First-principles data

r²SCAN gives YBi(AsO4)2 (I-4m2) a frequency of the strongest IR mode of 753 cm-1, an integrated IR intensity (strongest peak) of 3174 km/mol, a sum of IR intensities of 9808 km/mol and a highest polar longitudinal optical phonon frequency of 915 cm-1.
HSE06+SOC gives α-arsenic selenide a ni(900 K) of 1.4e+15 cm⁻³.
r2SCAN+SOC gives PdPtS2 (Pmmm) (remark: The undoped crystal's own electrons and holes change the coefficient by 10 μV/K or more up to 10¹⁹ per cm³ at 300 K, up to 10²⁰ at 600 K and up to 10²⁰ at 900 K, and the second set's often at heavier doping and lower temperature too. Those values hang on the gap, and on giving electrons and holes the same relaxation time. r2SCAN usually makes a gap too narrow. HSE06 gives these bands a gap of 0.96 eV) a thermoelectric power of the undoped crystal at 300 K with density-of-states scattering of 12 μV K⁻¹, a thermoelectric power of the undoped crystal at 600 K with density-of-states scattering of -117 μV K⁻¹ and a thermoelectric power of the undoped crystal at 900 K with density-of-states scattering of -135 μV K⁻¹.
HSE06+SOC predicts that holes in AgCuZnSnTe4 (I-4) has a maximum PF/τ at 600 K with a Seebeck coefficient of at least 100 μV/K in magnitude of 14 ×10¹⁰ W/(m K² s) and a maximum PF/τ at 900 K with a Seebeck coefficient of at least 100 μV/K in magnitude of 31 ×10¹⁰ W/(m K² s).
r²SCAN predicts that FeCo6Ga5 (Cmmm) has a first moment of the normalized iron partial phonon density of states of 221 cm-1, a first moment of the normalized cobalt partial phonon density of states of 203 cm-1 and a first moment of the normalized gallium partial phonon density of states of 191 cm-1.
r²SCAN predicts that lead(IV) sulfide (PbS2) (I4/mcm) has an E_hull of 45 meV per atom, an atomization energy per atom of 3.31 eV per atom, a volumetric mass density of 6.30 g/cc and a spin-orbit-corrected formation energy per atom of -0.318 eV per atom.
r2SCAN+rVV10 and r2SCAN predicts that ordered MgSn0.5Si0.5As2 (I-4) has a most intense Raman peak of 184 cm-1, an area percentage of the strongest Raman peak of 29, a scattering efficiency of the strongest Raman line of 2200 ×10⁻⁹ per cm per sr, a Raman efficiency (total) of 7700 ×10⁻⁹ per cm per sr and an average high-frequency dielectric constant ε∞ of 9.17.
r2SCAN+SOC predicts that BaAu2SnSeS3 (P1) (remark: The undoped crystal's own electrons and holes change the coefficient by 10 μV/K or more up to 10¹⁸ per cm³ at 900 K, and the second set's often at heavier doping and lower temperature too. Those values hang on the gap, and on giving electrons and holes the same relaxation time. r2SCAN usually makes a gap too narrow. HSE06 gives these bands a gap of 1.42 eV) has an intrinsic Seebeck coefficient at 600 K of -115 μV K⁻¹ and an intrinsic Seebeck coefficient at 900 K of 8 μV K⁻¹.